Co2Fe4GeSi in P-4m2, 1 + 1 superlattice by LAK (remark: doubtful: it includes the strain energy of another functional's geometry) → formation energy -0.1 eV/atom
hafnium niobium platinum germanide HfNbPt2Ge2 in Pmn2_1 by LDA (VWN) → density of states within about 0.4 eV of the Fermi level 0.489 states/eV per atom
RhAl2Cu2 in P4/n, 2 + 2 superlattice by BEEF-vdW → formation energy -0.4 eV/atom
Hf2S7Sn2Te in Cm by r2SCAN+D3(BJ) → density 5.429 g/cm³, mean distance to the nearest neighbour 2.558 Å, lattice constant a 25.34 Å, lattice constant b 3.639 Å, lattice constant c 6.482 Å, β of the conventional cell 104.4 °
BaNbO6RuSr in F-43m, 1 + 1 superlattice by r2SCAN → magnetic moment 0.1 μB/atom
GeSe4Sn in P222_1, 2 + 2 superlattice by PBEsol+D3(BJ) (remark: doubtful) → hole mass (harmonic mean over directions) 0.452 m_e
AgC4CuN6 in C2/m, 1 + 1 superlattice by EV93 → electron effective mass 0.50 m_e
barium strontium oxide BaSrO2 in P-6m2, 3 + 3 superlattice by r2SCAN → volume 19 Å³/atom